DFT results

We ran HSE06@PBE on the (112̄0) face of indium gallium aluminum phosphide (InGaAlP₃) (#156) (7.9 Å slab) and found that its EA is 3.89 eV.